Calculated properties

NiPtCu in I4mm by r2SCAN → imaginary part of the interband dielectric function at 0.5 eV 80, imaginary part of the interband dielectric function at 0.75 eV 53, imaginary part of the interband dielectric function at 1 eV 46, imaginary part of the interband dielectric function at 1.25 eV 35, imaginary part of the interband dielectric function at 1.5 eV 27, imaginary part of the interband dielectric function at 2 eV 22
RuMgCa<sub>2</sub>O<sub>6</sub> in P2<sub>1</sub>/c by r2SCAN → bulk modulus B 148 GPa
ErNaSe<sub>2</sub> in R-3m by r2SCAN → conduction-band effective mass parallel to the ab plane 0.44 mₑ, effective electron mass in the c direction 0.71 mₑ
MoSrKCl<sub>6</sub> in P-31c by r²SCAN+U+rVV10 shifted to the HSE06 gap → refractive index in the long-wavelength limit 1.73, high-frequency dielectric constant 3.01, RI at 589 nm 1.77, static electronic birefringence 0.021, birefringence (λ = 589 nm) 0.022, V<sub>d</sub> 30